optPBE-vdW predicts that the lanthanum yttrium indium selenide LaY2In3Se6 [C2/m, No. 12] (remark: doubtful) has an average electron effective mass of 0.89 m₀.

HSE06 predicts that ordered InTe0.4Se0.2S0.4(11-20) surface [R-3m, No. 166] (6.2 Å thick) (remark: doubtful: it includes the strain energy of another functional's geometry) has an E_surf of 0.2 J m⁻².

v2-sregTM predicts that As1 Rh1 Te1(010) surface [P2_1/c, No. 14] (12.3 Å thick) has a VBM depth below vacuum of 4.9 eV.

r²SCAN+D3(BJ)-ATM gives the (11-20) face of magnesium vanadium gallium carbide MgV4GaC2 [P-6m2, No. 187] (5.8 Å thick) a work function of 3.6 eV.

HSE06 gives the (100) surface of FeNbGe2 [P4/nmm] (7.2 Å film) a DOS within ~0.2 eV of E_F of 0.333 states/eV per atom, a spin polarization near the Fermi level of 5.19 % and a maximum site-projected spin moment of 2.992 Bohr magnetons.

PBEsol gives C1 In5 N1 P3 [Cm, No. 8] (remark: doubtful: the cell and its end members may not have kept one structure) a mixing enthalpy with respect to I4/m In5CN4 and I4/m In5CP4 of 58.98 meV/atom.

r2SCAN gives intermetallic TiNb2(110) surface [I4/mmm, No. 139] (11.5 Å thick) an E_surf of 2.1 J m⁻².

r2SCAN gives a cobalt-for-lithium substitution (site 1 of 3) in lithium tantalum oxide Li7TaO6 [R3, No. 146] (site fraction 1/14) a substitutional energy of 3.7 eV.

TASK gives the (100) face of strontium calcium antimonide SrCaSb [I4/mmm, No. 139] (7.2 Å thick) a work function of 2.5 eV.

MS-B86bl predicts that a gold-for-rhodium substitution (site 1 of 3) in ordered LaRh2Ge1.5Si0.5 [P-4m2, No. 115] (site fraction 1/16) (remark: doubtful: it includes the strain energy of another functional's geometry) has a substitutional energy of 0.9 eV.

PBEsol predicts that the (11-20) face of tantalum molybdenum chromium nitride Ta2MoCrN4 [P-6m2, No. 187] (5.7 Å thick) (remark: doubtful) has a DOS within ~0.2 eV of E_F of 0.457 states/eV per atom and a spin polarization near the Fermi level of -13.41 %.

r2SCAN predicts that the potassium hafnium niobium oxide K3HfNb2O9 [P-3m1, No. 164] has a lattice parameter along the a axis of 5.718 Å and a c-axis lattice parameter of 7.004 Å.